Computed values

crystal & space group & theory & distance to the next valence band [eV] \\
\hline
Na2Mg2NiH6 & Pnma & r2SCAN meta-GGA & 0.00 \\
Na2La2Ti3O10 & I4/mmm & r2SCAN meta-GGA & 0.00 \\
CuMgAuO4 & Imma & r2SCAN meta-GGA & 0.32 \\
C2H12MoN6O4 & P21/m & r²SCAN+rVV10 & 0.00 \\